DFT results

formula  space group  system  theory  remark  result
tetragonal La<sub>2</sub>Ir<sub>3</sub>PtSn<sub>4</sub>  P-4m2  Pt<sub>i</sub>[0], 30-atom cell  MS-PBEl  -  density of states N(E) averaged over approximately E<sub>F</sub> ± 0.4 eV 0.604 states/eV per atom
D019 MoIr<sub>3</sub>  -  -  GGA-PBEsol  -  density of states N(E) averaged over approximately E<sub>F</sub> ± 0.4 eV 0.611 states/eV per atom
monoclinic Pb<sub>2</sub>CoTeO<sub>6</sub>  C2/m  Ga<sub>Co</sub>, 1 in 4  r2SCAN+rVV10  -  substitution energy E<sub>sub</sub> -0.61 eV
Na3VO3S  R3c  N substituting for S, 1 in 4  r2SCAN meta-GGA  doubtful: two programs disagree under PBEsol  largest atomic spin magnetic moment 0.569 μB
Ti2RuSi2  P4/mbm  -  DFT-LDA  -  density of states N(E) averaged over approximately E<sub>F</sub> ± 0.2 eV 0.633 states/eV per atom
Fe<sub>2</sub>PtAu  -  (110)-oriented slab, about 8 Å thick, with Cu for the outermost Au  r2SCAN meta-GGA  -  vacuum work function 4.65 eV
(100) monoclinic TaMo<sub>10</sub> surface  C2/m  16.8 Å film  HSE06 hybrid DFT  doubtful: the cell may not be fully relaxed  vacuum work function 3.61 eV
monoclinic TiSnPt<sub>2</sub>Se<sub>8</sub>  C2/m  Sn<sub>i</sub>[0], 24-atom cell  v2-sregTM  -  density of states N(E) averaged over approximately E<sub>F</sub> ± 0.4 eV 0.296 states/eV per atom
orthorhombic Y<sub>5</sub>Ni<sub>2</sub>Te  Fmmm  Te<sub>i</sub>[0], 32-atom cell  HSE06 hybrid DFT  -  density of states N(E) averaged over approximately E<sub>F</sub> ± 0.4 eV 0.624 states/eV per atom
(11-20) rhombohedral FrCrSe<sub>2</sub> surface  R-3m  3.9 Å film  HSE06 hybrid DFT  -  calculated band-gap energy 0.00 eV
rhombohedral Ca<sub>3</sub>PtZn<sub>8</sub>  R-3m  Cu<sub>Zn</sub> (6-fold site), 1 in 32  r2SCAN meta-GGA  -  substitution energy E<sub>sub</sub> 0.14 eV
monoclinic CaBiSbO<sub>4</sub>  Cm  -  GGA-PBEsol  -  static dielectric constant κ 30.6
ZrRuNiIn  F-43m  Hf substituting for Zr, 1 in 8  TM  doubtful: it includes the strain energy of another functional's geometry  substitution energy E<sub>sub</sub> -0.11 eV
(101) tetragonal AgTlI<sub>2</sub> surface  I4/mcm  11.1 Å film  sX-LDA  -  valence band maximum below the vacuum level 6.32 eV
(11-20) rhombohedral RuTlF<sub>6</sub> surface  R-3m  7.7 Å film  r2SCAN meta-GGA  -  surface energy σ 0.10 J/m2
H4MnO2Cl2  C2/m  -  rev-vdW-DF2  not the ground state  largest atomic spin magnetic moment 4.463 μB
Ra4Mg4SbP3H4  P3m1  -  PET-MAD-S 1.6 (machine-learned potential)  -  formation energy per atom -0.81 eV atom⁻¹
trigonal InAl<sub>5</sub>P<sub>2</sub>As<sub>4</sub>  P3m1  V<sub>In</sub>[0], 48-atom cell  r2SCAN meta-GGA  doubtful: the moment doesn't fit the electron count, so bands are partly filled on this k-mesh  calculated widest band gap in the vicinity of the Fermi level 0.668 eV; calculated HOMO-LUMO gap 0.000 eV
Au5InSn6  P-3m1  -  GGA-PBEsol  -  density of states N(E) averaged over approximately E<sub>F</sub> ± 0.4 eV 0.413 states/eV per atom
Ca6CuPdGa6Sn4  P-62m  -  r2SCAN meta-GGA  doubtful  excess enthalpy over a mechanical mixture of P-62m Ca<sub>3</sub>PdGa<sub>3</sub>Sn<sub>2</sub> and P-62m Ca<sub>3</sub>CuGa<sub>3</sub>Sn<sub>2</sub> -4.142 meV/atom
rhombohedral Hf<sub>3</sub>Pd<sub>4</sub>  R-3  Mo<sub>Hf</sub>, 1 in 12  HSE06 hybrid DFT  -  density of states N(E) averaged over approximately E<sub>F</sub> ± 0.4 eV 0.443 states/eV per atom
KV3Sb5  P6/mmm  Ga substituting for Sb (6-fold site), 1 in 15  OFR2  -  density of states N(E) averaged over approximately E<sub>F</sub> ± 0.4 eV 0.542 states/eV per atom
tetragonal Co<sub>2</sub>AuSe<sub>4</sub>  I4<sub>1</sub>/amd  B<sub>i</sub>[0], 28-atom cell  HSE06 hybrid DFT  -  density of states N(E) averaged over approximately E<sub>F</sub> ± 0.4 eV 0.185 states/eV per atom
monoclinic La<sub>2</sub>ZnO<sub>4</sub>  C2/m  -  r2SCAN+D4  -  average ε<sub>∞</sub> 3.928; long-wavelength index of refraction (isotropic average) 1.982